Calculated properties

ordered Mg0.2Zn0.8Se in #82, (100) facet, 9.0 Å film by r²SCAN -> surface energy 0.8 J/m^2
NiPt2Ru3 in #8, (010) facet, 6.8 Å film by PBEsol -> surface energy 3.0 J/m^2